DFT results

## melt-quenched amorphous Si0.71Ca0.29O0.785N0.617
r2SCAN with HSE06's shift results
remark: a learned potential made the glass
computed band gap energy by the Tauc method: 4.99 eV
index of refraction (n) for 633 nm light: 1.779

## melt-quenched amorphous 36.4Nb2O5·39.4HfO2·15.2Y2O3·9.1ZrO2
r2SCAN+rVV10 results
remark: a learned potential made the glass
density ρ: 5.919 g/cc
tensile modulus: 94.5 GPa
avg. CN of cations: 6.15
mean nearest-neighbour bond distance: 2.095 angstrom
formation energy per atom: -3.31 eV atom⁻¹

## melt-quenched amorphous 28.3Al2O3·55.3GeO2·13.2SiO2·3.3Ga2O3
r²SCAN results
remark: a learned potential made the glass
static dielectric constant: 7.63

## amorphous Ga30Ge8Se55S7
r2SCAN+rVV10 results
remark: a learned potential made the glass
density ρ: 4.513 g/cc
tensile modulus: 31.8 GPa
CN_avg: 3.06
mean nearest-neighbour bond distance: 2.417 angstrom
formation energy per atom: -0.496 eV atom⁻¹

## melt-quenched amorphous Ga8Ge34Te58
HSE results
remark: a learned potential made the glass
computed energy gap excluding band tails: 1.29 eV

## melt-quenched amorphous Zr0.45Hf0.34Y0.21O1.676N0.146
r2SCAN with HSE06's shift results
remark: a learned potential made the glass
computed band gap energy by the Tauc method: 4.28 eV
index of refraction (n) for 633 nm light: 2.186

## melt-quenched amorphous 46.3HfO2·22La2O3·31.7ZrO2
r2SCAN with HSE06's shift results
remark: a learned potential made the glass
computed band gap energy by the Tauc method: 5.43 eV
index of refraction (n) for 633 nm light: 2.075

## amorphous Hf40Ba36Ti24 oxide
r2SCAN with HSE06's shift results
remark: a learned potential made the glass
computed band gap energy by the Tauc method: 4.86 eV
index of refraction (n) for 633 nm light: 1.981

## amorphous Al65Zr28Sc7 oxide
r2SCAN+rVV10 results
remark: a learned potential made the glass
density ρ: 4.000 g/cc
tensile modulus: 142 GPa
avg. CN of cations: 5.21
mean nearest-neighbour bond distance: 1.945 angstrom
formation energy per atom: -3.39 eV atom⁻¹

## melt-quenched amorphous Ge46Te54
r2SCAN with HSE06's shift results
remark: a learned potential made the glass
index of refraction (n) for 1550 nm light: 4.768

## melt-quenched amorphous Ge43Si17Se40
r2SCAN with HSE06's shift results
remark: a learned potential made the glass
index of refraction (n) for 1550 nm light: 3.626

## amorphous Zr31Hf28Al25Mg16 oxynitride with 28% N
r²SCAN results
remark: a learned potential made the glass
static dielectric constant: 20.4

## melt-quenched amorphous 39.7Al2O3·19La2O3·28.6SiO2·12.7TiO2
HSE results
remark: a learned potential made the glass
computed gap with tail states: 4.91 eV

## melt-quenched amorphous 87SiO2·13ZnO
r2SCAN+rVV10 results
remark: a learned potential made the glass
density ρ: 2.465 g/cc
tensile modulus: 60.4 GPa
avg. CN of cations: 3.92
mean nearest-neighbour bond distance: 1.654 angstrom
formation energy per atom: -2.83 eV atom⁻¹

## melt-quenched amorphous 74TiO2·26SiO2
r2SCAN+rVV10 results
remark: a learned potential made the glass
density ρ: 3.332 g/cc
tensile modulus: 93.0 GPa
avg. CN of cations: 4.95
mean nearest-neighbour bond distance: 1.848 angstrom
formation energy per atom: -3.18 eV atom⁻¹

## melt-quenched amorphous 40.4Al2O3·52.9SiO2·6.6Y2O3
HSE results
remark: a learned potential made the glass
computed gap with tail states: 5.57 eV

## melt-quenched amorphous Ge40As26Se34
r2SCAN+rVV10 results
remark: a learned potential made the glass
density ρ: 4.770 g/cc
tensile modulus: 35.1 GPa
CN_avg: 3.11
mean nearest-neighbour bond distance: 2.461 angstrom
formation energy per atom: -0.0432 eV atom⁻¹

## melt-quenched amorphous Si75C5H20 (at.%, density 2.167 g/cm³)
r2SCAN+rVV10 results
remark: a learned potential made the glass
tensile modulus: 91.5 GPa
CN_avg: 3.99
mean nearest-neighbour bond distance: 2.325 angstrom
formation energy per atom: 0.208 eV atom⁻¹
pressure (−Tr(σ)/3): 1.6 GPa

## melt-quenched amorphous As11Te14Se75
r2SCAN+rVV10 results
remark: a learned potential made the glass
density ρ: 4.567 g/cc
tensile modulus: 13.5 GPa
CN_avg: 2.15
mean nearest-neighbour bond distance: 2.453 angstrom
formation energy per atom: 0.0700 eV atom⁻¹

## melt-quenched amorphous 64.9SiO2·14.2La2O3·12.2Y2O3·8.8Al2O3
r2SCAN with HSE06's shift results
remark: a learned potential made the glass
index of refraction (n) for 633 nm light: 1.740

## melt-quenched amorphous 67.5SnO2·25.2Al2O3·7.3In2O3
r2SCAN+rVV10 results
remark: a learned potential made the glass
density ρ: 5.636 g/cc
tensile modulus: 139 GPa
avg. CN of cations: 5.41
mean nearest-neighbour bond distance: 1.995 angstrom
formation energy per atom: -2.25 eV atom⁻¹

## melt-quenched amorphous 62.6SiO2·22.7Al2O3·14.7ZrO2
r2SCAN with HSE06's shift results
remark: a learned potential made the glass
computed band gap energy by the Tauc method: 5.76 eV
index of refraction (n) for 633 nm light: 1.622

## melt-quenched amorphous As27Te32.1Se40.9
a learned potential results
density ρ: 4.811 g/cc
atomic density (N): 30.99 atoms/nm³
⟨CN⟩: 2.317

## melt-quenched amorphous 34.1La2O3·55.1TiO2·10.9Nb2O5
r²SCAN results
remark: a learned potential made the glass
static dielectric constant: 23.2

## melt-quenched amorphous 53HfO2·28WO3·12GeO2·7TiO2
r2SCAN+rVV10 results
remark: a learned potential made the glass
density ρ: 6.939 g/cc
tensile modulus: 81.6 GPa
avg. CN of cations: 5.66
mean nearest-neighbour bond distance: 1.996 angstrom
formation energy per atom: -2.94 eV atom⁻¹

## melt-quenched amorphous Ge17As8Se75
r2SCAN with HSE06's shift results
remark: a learned potential made the glass
index of refraction (n) for 1550 nm light: 2.513

## melt-quenched amorphous (SiO2)0.78(ZrO2)0.22
r2SCAN+rVV10 results
remark: a learned potential made the glass
density ρ: 2.850 g/cc
tensile modulus: 69.5 GPa
avg. CN of cations: 4.36
mean nearest-neighbour bond distance: 1.748 angstrom
formation energy per atom: -3.09 eV atom⁻¹

## melt-quenched amorphous Ga12Ge11.5As24Te29.9S22.6
a learned potential results
density ρ: 4.563 g/cc
atomic density (N): 34.30 atoms/nm³
⟨CN⟩: 2.84

## melt-quenched amorphous Ge9As5Sb5Se81
r2SCAN with HSE06's shift results
remark: a learned potential made the glass; this method failed a lab check: Tauc gap, between like materials
computed band gap energy by the Tauc method: 1.56 eV

## melt-quenched amorphous 60La2O3·40Nb2O5
r²SCAN results
remark: a learned potential made the glass
static dielectric constant: 22.1

## melt-quenched amorphous Hf0.5La0.39Al0.11O1.43N0.214
r2SCAN with HSE06's shift results
remark: a learned potential made the glass
computed band gap energy by the Tauc method: 4.07 eV
index of refraction (n) for 633 nm light: 2.125

## melt-quenched amorphous In15Ge15Te70
r2SCAN with HSE06's shift results
remark: a learned potential made the glass
index of refraction (n) for 1550 nm light: 4.293